{"compound": "cubic GaP (gallium phosphide)", "space_group": "No. 216", "system": "sessile Lomer edge dislocation, Burgers vector 1/2⟨110⟩, line along ⟨110⟩, glide plane (001), core structure: 5/7 ring, dipole array with cores 19 Å apart", "method": "HSE06 on r2SCAN geometries", "remark": "this method missed its lab check; the crystal between the cell's cores is strongly sheared", "highest filled level above the bulk valence band (over both cores, with a bulk gap of 2.23 eV) [eV]": 0.37, "lowest empty level above the bulk valence band (over both cores, with a bulk gap of 2.23 eV) [eV]": 1.58}